First-principles data

Task: estimate the rev-vdW-DF2 result for a sheet of GeP.
Answer: ionization potential 5.78 eV